DFT results

At the HSE06 level, C6H6Br2Cl2CuN4 in C2/c shows a computed least direct gap of 2.71 eV.
At the HSE06 level, Tb3InS6 in Pnnm (remark: 4f levels left out) shows a computed least direct gap of 1.78 eV.
According to HSE06, KAgCl4 in C2/c has a computed least direct gap of 2.16 eV and a computed band gap with spin-orbit coupling of 2.09 eV.
According to HSE06, Cs2UCl4F2 in P-1 has a computed least direct gap of 3.65 eV.
According to HSE06, RbUO3F in P21/m has a computed least direct gap of 3.90 eV, a computed band gap with spin-orbit coupling of 3.42 eV and a computed least direct gap with spin-orbit coupling of 3.42 eV.
At the HSE06 level, Rb2NaRhF6 in Fm-3m shows a computed least direct gap of 4.49 eV and a computed band gap with spin-orbit coupling of 4.39 eV.
At the HSE06 level, SrBe(OH)4 in I41/acd shows a computed least direct gap of 6.18 eV and a computed band gap with spin-orbit coupling of 6.18 eV.
At the r²SCAN level, triclinic gadolinium pyrosilicate shows a computed least direct gap of 4.43 eV.
According to HSE06, Li2HgPdF8 in Cmmm has a computed least direct gap of 3.35 eV, a computed band gap with spin-orbit coupling of 3.15 eV and a computed least direct gap with spin-orbit coupling of 3.29 eV.
According to HSE06, Sr2Hf7O16 in R-3 has a computed least direct gap of 6.34 eV, a computed band gap with spin-orbit coupling of 6.14 eV and a computed least direct gap with spin-orbit coupling of 6.34 eV.
At the HSE06 level, MgHfO3 in Pnma shows a computed least direct gap of 6.09 eV, a computed band gap with spin-orbit coupling of 6.08 eV and a computed least direct gap with spin-orbit coupling of 6.08 eV.
According to HSE06, carbon dioxide-I has a computed least direct gap of 8.73 eV and a computed band gap with spin-orbit coupling of 8.73 eV.